Calculated properties

crystal  space group  case  method  remark  smallest-magnitude principal value of the ¹⁴N hyperfine tensor [MHz]  intermediate-magnitude principal value of the ¹⁴N hyperfine tensor [MHz]  ¹⁴N HFC tensor principal value of greatest magnitude [MHz]  core-polarization contribution to the ¹⁴N isotropic hyperfine coupling constant [MHz]
orthorhombic N$_{2}$OSi$_{2}$  Cmc2$_{1}$, no. 36  $\mathrm{Co_{Si}}$ center, charge -2, spin 3/2, about C1 symmetry, nucleus: N with 2 Si at 1.65 Å and 1 Co at 1.96 Å, 1.96 Å from the atom with the most spin, the lower in isotropic coupling's size of 2 such  HSE06  -  3.42  4.21  6.14  -0.64
wurtzite AlN  P6$_{3}$mc, no. 186  ($\mathrm{C_{N}}$–$\mathrm{Zr_{Al}}$) defect complex, charge -1, spin 1/2, about Cs symmetry, nucleus: N with 3 Al at 1.84 to 1.88 Å and 1 Zr at 2.09 Å, 2.09 Å from the atom with the most spin, mean of 2 alike  HSE06  rough, as it's sensitive to the k-mesh  0.14  0.40  4.18  -0.60
h-BN  P6$_{3}$/mmc, no. 194  ($\mathrm{B_{N}}$–$\mathrm{Si_{B}}$) defect complex, at the measured lattice, charge 0, spin 1/2, about Cs symmetry, nucleus: N with 3 B at 1.43 to 1.46 Å, 2.54 Å from the atom with the most spin, mean of 2 alike  HSE06  -  0.33  0.63  4.47  -1.21
α-GaN  -  ($\mathrm{Fe_{Ga}}$–$\mathrm{Li_{i}}$) defect complex, charge +1, spin 5/2, about Cs symmetry, nucleus: N with 3 Ga at 1.94 to 1.95 Å and 1 Fe at 1.96 Å, 1.96 Å from the atom with the most spin, mean of 2 alike  HSE06  -  3.76  3.92  6.88  -1.57